Computed values

U2BN2 (I4/mmm, no. 139) | r²SCAN | total magnetic moment per atom: 0.00 μ_B/atom
lead dihydroxide (P21, no. 4) | r2SCAN+rVV10 | total magnetic moment per atom: 0.00 μ_B/atom
InCdS2Cl (P3m1, no. 156) | rev-vdW-DF2 | total magnetic moment per atom: 0.00 μ_B/atom
VCo2O5 (C2/c, no. 15) | HSE | total magnetic moment per atom: 0.00 μ_B/atom
Mg3CrN4 (Pmn21) | r²SCAN | total magnetic moment per atom: 0.00 μ_B/atom
LiMnTc2O6 (R3) | r2SCAN+U | total magnetic moment per atom: 0.40 μ_B/atom
MoLaBO6 (P21, no. 4) | r2SCAN+rVV10 | total magnetic moment per atom: 0.00 μ_B/atom
Pt2SeBr2 (C2/c, no. 15) | r²SCAN | total magnetic moment per atom: 0.00 μ_B/atom